Computed values

Within HSE06@PBE, a (11-20) slab of digallium trisulfide in R-3 (12.4 Å film) (remark: doubtful: the cells may differ in a second way, such as a distortion that only some of them made, so their differences needn't come from the stated change) is found to have an electron affinity of 4.36 eV.
Within rev-vdW-DF2, an atomically thin sheet of tetragonal tin(II) oxide (1 layer) is found to have an electron affinity of 2.57 eV. As measured, SnO (P4/nmm) has an electron affinity of 3.8 eV (printed film about 4 nm thick, UPS).
Within AM05, a (001) slab of perovskite barium zirconium trisulfide in Pnma (10.5 Å film) (remark: doubtful: a label or description may not fit the structure that was computed) is found to have an electron affinity of 4.68 eV.
Within revPBE, an atomically thin sheet of Ge3AsP2 (remark: doubtful) is found to have an electron affinity of 3.82 eV.